Calculated properties

transition-state theory on PBE0-D3(BJ) run on gas-phase reaction Nb(OEt)5 + NH3 → Nb(NH2)(OEt)4 + EtOH (remark: not checked against measurements; the saddle lies below the separated products; the barrier from the reactants' complex may be much higher) finished: log10 of the rate per molecule in s⁻¹ under 100 Pa of the co-reactant (200 °C) = 0.0, log10 of the rate per molecule in s⁻¹ under 100 Pa of the co-reactant (300 °C) = 0.3, log10 of the rate per molecule in s⁻¹ under 100 Pa of the co-reactant (400 °C) = 0.6
HSE06 hybrid DFT run on Zn-on-Al substitutional defect near the amorphous Al₂O₃/amorphous InGaZn₄O₇ heterointerface, z = 5.2 Å into a-Al₂O₃ (z = 0 at interface 1), bonding neighbors: 4 O (remark: one site in one model; shallow levels aren't counted) finished: stable charge with the Fermi level at the VBM of amorphous InGaZn4O7 = 1 e, stable charge with the Fermi level at the CBM of amorphous InGaZn4O7 = -1 e
DD-r²SCAN run on cubic CaF₂, O substituting for F, charge-state-specific ground-state geometry (remark: a doubtful state; not checked against measurements) finished: transition level above valence band (+1/0) = 3.92 eV, pressure coefficient of the transition level's height above the valence band (+1/0) = -28 meV/GPa, pressure coefficient of the transition level's depth below the conduction band (+1/0) = 99 meV/GPa
harmonic transition-state theory on r²SCAN+rVV10//rev-vdW-DF2 run on reaction Al(CH3CH(CH2)CH3)(Cp)* → Al(CH3CH(CH2)CH3)* + (Cp)* on Al-terminated γ-TiAl(110) (remark: the same calculation in rev-vdW-DF2 missed its lab check on barriers; no saddle, as the path falls straight to the products; the slab's lower magnetic state isn't used) finished: log10 of the forward rate constant in s⁻¹ (200 °C) = 11.4, log10 of the forward rate constant in s⁻¹ (300 °C) = 11.5, log10 of the forward rate constant in s⁻¹ (400 °C) = 11.7, log10 of the backward rate constant in s⁻¹ (300 °C, per site at unit coverages) = 8.6
r²SCAN-D4/SMD//B3LYP-D4 with 12 explicit outer waters run on aqueous complex formation ([Cu(H₂O)₆]^2+ + CO₃^2- = [Cu(CO₃)(H₂O)₄] + 2 H₂O), ligand, in any protonation state: carbonate (remark: the same calculation in ωB97M-V/SMD missed its lab check; the method's mean absolute error on like measurements is 1.9 log units) finished: log10 of the binding constant at 25 °C = 13.0
HSE06 on r²SCAN geometries run on InGaZnO₄ in a low-density amorphous state at 5.24 g/cm³, Ga atom (bonded to 4 O; 2.78 Å from the defect) at an O vacancy holding two H (charge 0; as two H on metals; the missing O was bonded to 2 Ga and 2 Zn; nearest metals Ga at 1.8 Å, Zn at 2.1 Å, Ga at 2.7 Å, Zn at 2.7 Å and Zn at 3.6 Å) (remark: such values missed their lab check; a learned potential made the glass; includes a lasting rearrangement of the glass) finished: quadrupole coupling C_Q of ⁷¹Ga = -18.3 MHz
scalar-relativistic r²SCAN run on isolated neutral P–I diatomic system, lowest-energy state found, classical scattering from the repulsive branch, P incident on I at rest, as a function of laboratory energy (remark: not checked against measurements) finished: nuclear stopping cross section (at 124 eV) = 177 eV Å², nuclear stopping cross section (at 373 eV) = 309 eV Å², nuclear stopping cross section (at 1244 eV) = 519 eV Å², nuclear stopping cross section (at 3732 eV) = 738 eV Å²
PBEsol ΔSCF on HSE06 geometries run on SiO2 on Si(001) under 1.5% biaxial tension, Si atom (bonded to 1 H at 1.68 Å and 4 Si at 2.35 to 2.51 Å; bonded to the added H; 7.8 Å into the Si from the interface) at interstitial H (charge -1; 8.8 Å into the Si from the interface) in a stack (remark: atoms' shifts narrowly missed their lab check; one small model of the interface; the frozen core made Si's shifts 12% too large in test molecules) finished: core-level Si 2p binding-energy shift (relative to the mean line inside the Si without the defect) = -0.43 eV, initial-state part of the Si 2p shift (relative to the mean line inside the Si without the defect) = -0.45 eV, final-state (screening) part of the Si 2p shift (relative to the mean line inside the Si without the defect) = 0.02 eV